Simulation summary

| formula | symmetry | system | method | remark | result | expt. |
|---|---|---|---|---|---|---|
| HfSeTe | - | sheet, two layers, parallel, Te over Se | PBE+D3(BJ) | - | E_vac − EF 4.82 eV | - |
| ordered Hf0.5Ti0.5VCN | P4/mmm | 2 + 2 superlattice | PET-OMat-S (machine-learned potential) | - | formation energy -0.96 eV per atom | - |
| Sn4TeSSe2 | P4/mmm | 3 + 3 superlattice | DFT (r2SCAN) | doubtful: it includes the strain energy of another functional's geometry | formation energy -0.34 eV per atom | - |
| ordered Ba0.5Sr0.5Zr0.5Ti0.5O3 | Pm | 1 + 1 superlattice | DFT (r2SCAN) | - | density 5.610 g cm⁻³; mean nearest-neighbor separation 2.116 Å; lattice parameter a 4.144 Å; lattice parameter b 4.078 Å; unit-cell edge length c 8.058 Å; β (conventional cell) 90.13 degrees | - |
| ordered Hf0.5Zr0.5WN2 | P-6m2 | 1 + 1 superlattice | MACE-MPA-0 (machine-learned potential) | - | atomic volume 11.0 A^3/atom | - |
| ordered Zn0.5Cd0.5S | P4/mmm | 1 + 1 superlattice | PET-MAD-S 1.6 (machine-learned potential) | - | atomic volume 18.4 A^3/atom | - |
| ordered In0.5Ga0.5P0.5As0.5 | Pm | - | MS2 | doubtful: the gap is so narrow that the bands may be inverted | electron effective mass 0.04 m_e | - |
| MoSSe | - | freestanding sheet, two layers, turned 180°, S over a hollow | PBE+D3(BJ) | - | lattice parameter a 3.216 Å; mean nearest-neighbor separation 2.446 Å; thickness d from the bottommost to the topmost atom 9.496 Å; distance between the centres of the two layers 6.254 Å | - |
| ZrSSe | - | freestanding sheet, two layers, turned 180°, S over Zr | HSEsol | - | calculated minimum direct band gap 1.863 eV | - |
| ordered InSe0.5S0.5 | - | freestanding sheet | r²SCAN+D4 | doubtful | electron affinity (EA) 4.37 eV | - |
| MoSeTe | - | freestanding sheet | hybrid DFT (HSE06) | doubtful | valence band maximum below the vacuum level 5.89 eV | - |
| MnCoRu2O6 | R3 | 1 + 1 superlattice | DFT-PBE | not the ground state; doubtful | atomic volume 10.2 A^3/atom | - |
| ordered Al0.5Ga0.5N | P3m1 | 1 + 1 superlattice | HSE06@PBE | - | calculated VBM–CBM gap 3.99 eV | - |
| ordered Mo0.5W0.5GeSi | P4mm | 1 + 1 superlattice | DFT-PBE | - | atomic volume 14.5 A^3/atom | - |
| CoIrNi2Cu4 | Pm | 1 + 1 superlattice | PET-OMat-S (machine-learned potential) | - | atomic volume 11.9 A^3/atom | - |
| HfGeSi4C6 | P3m1 | 2 + 2 superlattice | DFT-PBEsol | - | electron effective mass 0.89 m_e | - |
| Mn2Ni2SeSTe2 | P3m1 | 1 + 1 superlattice | DFT (LDA) | - | net spin moment 0.81 μ_B/atom | - |
| SnGe2 | Imma | - | SevenNet-l3i5 (machine-learned potential) | - | atomic volume 27.2 A^3/atom | - |
| BiSbSTe2 | - | freestanding sheet | r²SCAN+rVV10 | doubtful | valence band maximum below the vacuum level 6.27 eV | - |
| molybdenum disulphide (MoS2) | - | freestanding sheet, two layers, turned 180°, S over S | SevenNet-0+D3(BJ) (machine-learned potential) | - | binding energy per unit area between the two layers 0.412 J m⁻² | - |
| CuAu-ordered Ga2PAs | P-4m2 | - | PET-OMAD-S (machine-learned potential) | - | c44 53.20 GPa; ν (Hill average) 0.261; empirically predicted hardness HV 6.121 GPa; longitudinal wave velocity of the polycrystalline aggregate 5.130 km s⁻¹; vt (polycrystal) 2.916 km s⁻¹; θD from elastic constants 347.8 K | - |
| Mg3Zn3SSe5 | Cm | 1 + 1 superlattice | DFT-PBEsol | - | formation energy -0.94 eV per atom | - |
| CdInAlS4 | - | freestanding sheet, two layers, parallel, S over S | PBE+D3(BJ) | - | binding energy per unit area between the two layers 0.172 J m⁻² | - |
| HfZr2MoC2N2 | Pm | 2 + 2 superlattice | SCAN | doubtful: it includes the strain energy of another functional's geometry | formation energy -0.82 eV per atom | - |
| CuAu-ordered GaSb0.5As0.5 | - | 1 + 1 superlattice | DFT (LDA) | - | calculated VBM–CBM gap 0.00 eV | GaSb0.5As0.5 (alloy, F-43m): band gap = 0.81 eV |
| TlGaSeTe | R3m | - | DFT (LDA) | doubtful: it includes the strain energy of another functional's geometry | formation energy -0.17 eV per atom | - |
| Fe4Co | I4/m | - | WC | - | net spin moment 2.24 μ_B/atom | - |
| Re6GaIr | P4/mmm | 1 + 1 superlattice | SCAN | - | density of states N(E) averaged over approximately EF ± 0.4 eV 0.897 states/eV per atom | - |
| zirconium(IV) sulfide (ZrS2) | - | freestanding sheet, two layers, parallel, S over S | rev-vdW-DF2 | - | valence band maximum below the vacuum level 6.54 eV | - |
| Mo6AlIr | Pm-3 | 1 + 1 superlattice | DFT-PBE | - | atomic volume 15.4 A^3/atom | - |
| ordered Ba0.5Sr0.5Te0.25Se0.75 | P4/mmm | 1 + 1 superlattice | DFT-PBE | - | density 4.678 g cm⁻³; mean nearest-neighbor separation 3.295 Å; lattice parameter a 6.591 Å; unit-cell edge length c 6.655 Å; average bond length from Ba to its 6 closest atoms 3.306 Å; average bond length from Sr to its 6 closest atoms 3.306 Å | - |
| A15 trimolybdenum silicide | Pm-3n | - | DFT-PBEsol | - | density of states N(E) averaged over approximately EF ± 0.4 eV 0.441 states/eV per atom | - |